First-principles data

reaction Ru(cyclo[C(C(CH3)2)CHCHC(CH3)CHCH])* → Ru* + cyclo[C(C(CH3)2)CHCHC(CH3)CHCH]* on Ru(0001) | r²SCAN+rVV10//rev-vdW-DF2 (remark: this method puts whole depositions too far uphill) | reaction energy (each species adsorbed separately): -0.48 eV